Simulation summary

Crystal, Space group, Method, Electron density of states mass [m_e], Effective density of conduction states at 300 K [per cm³], Distance to the next conduction band [eV], Hole mass [m_e], Hole density of states mass [m_e], Effective density of valence states at 300 K [per cm³]
tetragonal indium monobromide, "I4_1/amd, No. 141", r2SCAN+rVV10, 0.69, 1.4e+19, 1.05, 0.38, 1.5, 4.4e+19
orthorhombic PbS3O10, "Pbcn, No. 60", r2SCAN, 3.0, 1.3e+20, 0.00, 18, 17, 1.8e+21